bare (-111) surface of monoclinic ZrO₂, reaction SiMe3(NMe2) → SiMe3* + NMe2* (dissociative adsorption), slab model with a 1.33 nm² lateral cell / r2SCAN+rVV10 / Bader charge of reacting Zr (TS) 2.66 e / Bader charge of reacting O (TS) -1.48 e / Bader charge of reacting Si (TS) 2.98 e / Bader charge of reacting N (TS) -1.33 e
SiI₃_ads → SiI₂_ads + I_ads on silicon-terminated TaSi₂(10-12) / r2SCAN+rVV10//rev-vdW-DF2 (remark: not checked against measurements; the surface itself rearranges) / reaction energy E_rxn, non-interacting separate adsorbates -0.56 eV